- Cd2TeSe (P-4m2, #115): r²SCAN and r²SCAN+rVV10 εs 10.4
- IrCa3N3 (Cmcm, #63), at 300 K: DFT (r2SCAN) phonon thermal conductivity in the a direction inside one 100 nm grain 3.3 W/m·K, b-axis κph within one 100 nm crystallite 3.2 W/m·K, phonon thermal conductivity in the c direction inside one 100 nm grain 4.6 W/m·K